Compound	Space group	Theory	Remark	Mixing energy relative to VS2 and CrS2 in the P-3m1 structure [meV/atom]
VCr2S6	P-31m	r2SCAN+SOC	doubtful: it includes the strain energy of another functional's geometry	-4.921